Crystal	Symmetry	Method	Result
monoclinic B₃AsO₆	C2/c	r2SCAN shifted to the HSE06 gap	refractive index at long wavelengths 1.76; electronic permittivity 3.10; refractive index at 589 nm 1.78; birefringence at long wavelengths 0.104; birefringence at 589 nm 0.112; Abbe number 49
trigonal ordered HgSe₀.₂S₀.₈	P3m1	HSE06 hybrid DFT	computed least direct gap 0.08 eV; computed band gap with spin-orbit coupling 0.00 eV
CsRb2K3Cl6	C2/m	HSE06 hybrid DFT	computed least direct gap 6.38 eV; computed band gap with spin-orbit coupling 6.34 eV
monoclinic Ti₂Mn₄Ga₃	C2/m	r2SCAN meta-GGA	field gradient Vzz (Ti) -3.19 ×10²¹ V/m²; field gradient's asymmetry (Ti) 0.44; quadrupole coupling size (Ti) 19.0 MHz; highest NQR line (Ti) 3.99 MHz
cubic ScIrGa₃	Pm3̄m	r2SCAN meta-GGA	energy of formation -0.70 eV per atom
La2YFe9	R-3m	r2SCAN meta-GGA	states at the Fermi level per eV per atom of its element (La 5d) 0.56; states at the Fermi level per eV per atom of its element (La 4f) 0.091; states at the Fermi level per eV per atom of its element (Y 4d) 0.48; states at the Fermi level per eV per atom of its element (Fe 3d) 0.61
triclinic C₁₀H₁₁ClN₂O₂S	P1̄	r2SCAN+rVV10	elastic constant (C11) 16.9 GPa; elastic constant (C12) 7.9 GPa; elastic constant (C13) 5.9 GPa; elastic constant (C22) 19.1 GPa; elastic constant (C23) 8.2 GPa; elastic constant (C33) 36.2 GPa
triclinic C₁₄H₁₀ClN₃O₃S	P1̄	r2SCAN+rVV10	electrons per atom (filled shells, C 2p) 2.7; band centre from the valence band top (filled shells, C 2p) -5.05 eV; electrons per atom (filled shells, H 1s) 0.6; band centre from the valence band top (filled shells, H 1s) -6.21 eV; electrons per atom (filled shells, O 2p) 4.4; band centre from the valence band top (filled shells, O 2p) -3.70 eV